With LDA against the same mixture relaxed again, we obtain for orthorhombic SrNi₅P₂ (#71) (compare: mixture) an energy in LDA above the mixture of its competing phases of 6 meV per atom.
Calculations on orthorhombic Ag₄Cd₃Sn (#51) (compare: mixture) with LDA against the same mixture relaxed again yield an energy in LDA above the mixture of its competing phases of 35 meV per atom.